formula, space group, system, theory, remark, result
"second intermediate in the aqueous cleavage of the In-O bond of In(OH)2(H2O)-OZn(OH)(H2O)2 (a cluster model of an oxide of In, Ga, Zn or Sn, such as IGZO or ITO) by HCl", -, "3 further explicit waters, etchant at 1 mol/L, its parts already together, a path on which the metal first binds the new group; at this point: with the bond whole and a new group other than water on the metal", ωB97M-V/SMD//B3LYP-D4, -, In–O(leaving group) Wiberg bond index 0.17; intrinsic atomic orbital (IAO) charge on the In center 1.46 e; IAO-derived partial atomic charge on the O being displaced -0.81 e; Wiberg index of the In–Cl bond just formed 0.66
gas-phase dissociative ionization e⁻ + GeMe3(CH2tBu) → GeMe2(CH2tBu)⁺ + CH3 + 2 e⁻, -, -, B2GP-PLYP-D3(BJ)//ωB97X-D3(BJ), not checked against measurements, reaction threshold energy from thermochemistry at 0 K 9.34 eV
the gas-phase dissociation SiH2(nPr) → SiH2 + nPr, -, -, r2SCAN-D4//ωB97X-D3(BJ), not checked against measurements, BDE at 0 K 2.74 eV
vacuum-separated HfO2 (001) slab containing 8 cation layers and constructed from the monoclinic structure (space group P21/c), -, uncovered surfaces, r2SCAN+rVV10, the same calculation in HSE06 missed its lab check; the k-mesh can miss a band edge, ionisation energy I from bulk Ev (mean of top and bottom faces) 7.75 eV
Si(111) terminated with one H per outermost Si atom, -, "etch step H2O2(g) → H2O (near the surface, with no covalent bond to it) + O (on its neighbour Si and the site's own Si), with the surface's Si-Si (the named bond) parted (the first reaction of H2O2 near the Si-Si back bond of (*Si)3SiF), in-plane supercell area: 1.15 nm2", transition-state theory on RPBE//r2SCAN+rVV10, r2SCAN+rVV10 missed its lab check on barriers; another bond may react more easily, log10 of the reaction rate per free site (s⁻¹) from the gas at 1 Torr and 25 °C -14.6; log10 of the reaction rate per free site (s⁻¹) from the gas at 1 Torr and 250 °C -7.6; log10 of the reaction rate per free site (s⁻¹) from the gas at 1 Torr and 600 °C -3.7
an isolated pair of neutral Rb and Ba atoms, -, "lowest electronic state found, head-on collision, by centre-of-mass energy", scalar-relativistic CCSD(T), not checked against measurements, distance of closest approach at 1 eV 3.194 Å; distance of closest approach at 3 eV 2.539 Å; distance of closest approach at 10 eV 2.060 Å; distance of closest approach at 30 eV 1.678 Å; distance of closest approach at 100 eV 1.297 Å; distance of closest approach at 300 eV 0.976 Å
rutile GeO2, "P4_2/mnm, No. 136", "Sb incorporated on the Ge sublattice, charge +1, atom: O with 2 Ge at 1.89 Å and 1 Sb at 1.96 Å, 2.0 Å from the defect", PBEsol ΔSCF on r2SCAN geometries, such values missed their lab check, O 1s core-electron binding energy shift (ΔCEBE) relative to the pristine lattice 0.71 eV
gas-phase oxidative addition (OA) step [Ir(acac)(CO)] + CH3OH → [IrH(CH3O)(acac)(CO)], -, acac: acetylacetonate, PW6B95-D3(BJ)//ωB97X-D3(BJ), the same calculation in ωB97M-V missed its lab check on transition metals' reaction enthalpies, enthalpy change of the reaction at 298 K -112.5 kJ mol⁻¹
titanium–hafnium neutral-atom pair in isolation, -, "ΔE = E_pair − ΣE_atom, lowest electronic state identified", scalar-relativistic LDA, not checked against measurements, interatomic potential at 0.7 Å 613.9 eV; interatomic potential at 0.8 Å 354.2 eV; interatomic potential at 0.9 Å 207.1 eV
a-InGaZnO4 (cooling rate 270 K/ps), -, "O atom (neighbours Zn at 1.94 Å (which has 4 O), In at 2.05 Å (5 O), In at 2.06 Å (5 O)), melt-quench model no. 2, without defects, 1 eV smearing, energy calibration from the experimental ZnO peak position", r2SCAN with a full core hole, not checked against measurements; a learned potential made the glass, maximum cross-section σ_max of the 1st of 4 O K-edge absorption peaks 0.72 Mb; O K-edge XAS peak cross-section (peak 2 of 4) 0.83 Mb; peak absorption cross section σ_peak at the oxygen K edge (3rd peak out of 4) 0.48 Mb; peak absorption cross section σ_peak at the oxygen K edge (4th peak out of 4) 0.45 Mb
indium–iridium neutral-atom pair in isolation, -, "lowest-energy state found, ratio of the interatomic potential to the unscreened nuclear repulsion", scalar-relativistic r2SCAN, not checked against measurements, screening function φ(0.9 Å) 0.00767; screening function φ(1 Å) 0.00537
gaseous PHBr2, -, name: dibromophosphine, B2GP-PLYP-D3(BJ)//ωB97X-D3(BJ), -, first vertical ionization energy 9.75 eV
Mo, "Im-3m, No. 229", "vacancy-mediated migration of Ag, on the Mo sublattice, in a pair with one Mo vacancy", DFT-r2SCAN, -, "net atomic charge of Ag from Bader analysis, lowest-energy state -0.58 e; Ag magnetic moment in the lowest-energy configuration 0.0 μB; relaxation volume in the lowest-energy state -5.3 Å³; shortest Ag-Mo distance in the lowest-energy state 2.74 Å"
H2SO4-mediated Si–O bond hydrolysis in Si(OSiH3)2(OH)–OSiH3 (SiO2 cluster model) in water, -, associative route in 1 M pre-associated etchant with 3 extra explicit solvent waters, ωB97M-V/C-PCM//B3LYP-D4, "this method missed its lab check; in ωB97M-V/SMD it lies below a neighboring minimum, so is no barrier from that side", "ΔG of TS2 vs. separated reactants (H transfer, 25 °C) 66.1 kJ mol⁻¹"
[Ge(C2H3O2)(C2H4O2)(OH)3](aq), -, "trigonal bipyramidal, singlet, ligand bound by 2 carboxyl O, protonated at carboxyl O; ligand, in any protonation state: acetate", ωB97M-V/SMD//B3LYP-D4 with no outer waters, -, Ge IAO atomic charge 1.74 e; intrinsic atomic orbital (IAO) charge of the C2H3O2 ligand -0.52 e; intrinsic atomic orbital (IAO) charge of the C2H4O2 ligand 0.12 e; IAO charge per coordinated OH group (avg.) -0.45 e; maximum hydrogen IAO charge 0.415 e
"methylated a-SiO2 representing SiOCH, with surface densities of 2.8 nm⁻² for Si-CH3 and 1.4 nm⁻² for OH", -, "triethylaluminium adsorbed, 1.45 nm² periodic slab model", r2SCAN+rVV10, one patch of a glass that a learned potential made; the slab may have a lower form, "change in the cell's dipole moment on adsorption (positive if its positive end points outward) -0.49 e Å; ZPE correction to E_ads 0.07 eV; ΔS_ads^harm at 250 °C, 1 bar -212 J/(mol K)"